Computed values

We ran PBEsol on Nb5Ga3C (P63/mcm) and found that its ΔEf is -0.51 eV/atom. When orthorhombic Al3Co3MoNb (Pmm2) is calculated with PBEsol, the mean atomic volume is 13.2 Å^3/atom. When tetragonal Ir6ScV (P4/mmm) (+0.75% shear strain between [100] and [001]) is calculated with LDA, the calculated band gap is 0.00 eV. We ran WC on rhombohedral LaO2Rb (R-3m) and found that its hole conductivity effective mass (directional harmonic mean) is 1.254 m_0.